## vacant O site near the boundary between non-crystalline SiO₂ and non-crystalline InGaZnO₄ (model 2), d = 6.6 Å from interface 1 into a-InGaZnO₄, first shell 3 Ga / 1 In
HISS results
remark: one site in one model; shallow levels aren't counted; a nearby site is lower; a lower state of another sort isn't counted; a lower structure may be missing
stable charge state at the VBM of amorphous InGaZnO₄: 2 e
most stable charge state when EF lies at the CBM of a-InGaZnO₄: 0.00 e

## an O vacancy with added 2 Cl near the interface of amorphous Al2O3 on amorphous InGaZnO4, 0.6 Å into the amorphous Al2O3 from interface 1
HISS results
remark: one site in one model; shallow levels aren't counted
stable charge state at the VBM of amorphous InGaZnO₄: 2 e
most stable charge state when EF lies at the CBM of a-InGaZnO₄: 0.00 e